At the RPBE level, Mn transport along the Σ11 (113)/[1$\bar{1}$0] symmetric tilt grain boundary in face-centred cubic Cu (remark: the same calculation in r2SCAN missed its lab check) shows an activation energy including any defect formation (along [1-10]) of 1.16 eV, an activation energy including any defect formation (along [33-2]) of 1.57 eV, an activation energy in the easiest direction minus the bulk's of -0.48 eV and an activation energy in the easiest direction minus the bulk's, plus the segregation energy of -0.55 eV.